First-principles data

| crystal | system | theory | remark | stable charge state q at E_F = E_V (amorphous ZrO₂) [e] | stable charge state at the CBM of amorphous ZrO₂ [e] |
|---|---|---|---|---|---|
| an O vacancy near the interface of amorphous ZrO2 on amorphous SiO2 | 1.3 Å into the amorphous ZrO2 from interface 2, at a site bonded to 3 Zr | r²SCAN | one site in one model; shallow levels aren't counted; the defect moves or rebonds away from this site; a nearby site is lower; a lower state of another sort isn't counted; a lower structure may be missing | 2 | 0.00 |
| interstitial H near the interface of amorphous ZrO2 on amorphous Al2O3 | 4.2 Å into the amorphous ZrO2 from interface 2, bonded to 1 O at charge +1, bonded to 2 Zr at charge -2 | r²SCAN | one site in one model; shallow levels aren't counted | 1 | -1 |